Computed values

Formula	Space group	Method	DMC correction to the cohesive energy [eV/atom]
Al(AsF6)F2	C2/m	diffusion Monte Carlo on cohesion (with LDA's fixed nodes, against r2SCAN)	0.04
C2N2Se2	P2_12_12_1	diffusion Monte Carlo on cohesion (with LDA's fixed nodes, against r2SCAN+rVV10)	-0.09
Be3N2	Ia-3	diffusion Monte Carlo on cohesion (with LDA's fixed nodes, against r2SCAN)	-0.22
chalcopyrite BeSiAs2	-	diffusion Monte Carlo on cohesion (with LDA's fixed nodes, against r2SCAN)	-0.06
ordered Ba0.5Ca0.5B2C2	P4/nbm	diffusion Monte Carlo on cohesion (with LDA's fixed nodes, against r2SCAN)	-0.06
LiOH·H2O	C2/m	diffusion Monte Carlo on cohesion (with LDA's fixed nodes, against r2SCAN+rVV10)	-0.04
Sb5B22N22H2Br7F2	P1	diffusion Monte Carlo on cohesion (with LDA's fixed nodes, against r2SCAN+rVV10)	-0.09
alpha-boron suboxide	-	diffusion Monte Carlo on cohesion (with LDA's fixed nodes, against r2SCAN)	-0.13
silicon diselenide	Ibam	diffusion Monte Carlo on cohesion (with LDA's fixed nodes, against r2SCAN)	0.04
Ba3(PO4)2	R-3m	diffusion Monte Carlo on cohesion (with LDA's fixed nodes, against r2SCAN+rVV10)	-0.16
KClF6	R-3	diffusion Monte Carlo on cohesion (with LDA's fixed nodes, against r2SCAN)	-0.27
LiSbF6	R-3	diffusion Monte Carlo on cohesion (with LDA's fixed nodes, against r2SCAN+rVV10)	-0.01
C2SO4F4	P2_1/c	diffusion Monte Carlo on cohesion (with LDA's fixed nodes, against r2SCAN+rVV10)	-0.13
Sc4C3	I-43d	diffusion Monte Carlo on cohesion (with LDA's fixed nodes, against r2SCAN)	-0.18
Mg2Si5N8	Cc	diffusion Monte Carlo on cohesion (with LDA's fixed nodes, against r2SCAN)	0.01
Mg2Si2As3P	C2	diffusion Monte Carlo on cohesion (with LDA's fixed nodes, against r2SCAN)	-0.05